Computed values

| Formula | Symmetry | Method | Result |
|---|---|---|---|
| PdF2 (palladium(II) fluoride) | I4_1/amd | PBE0 | maximum magnetic moment on an individual atom 1.44 μB; magnetisation μ_0M 0.00 T; E(lowest non-FM order) − E(FM) -90 meV per magnetic atom |
| NaPd2Te3 | P-3m1 | r²SCAN | enthalpy of formation -0.54 eV/atom |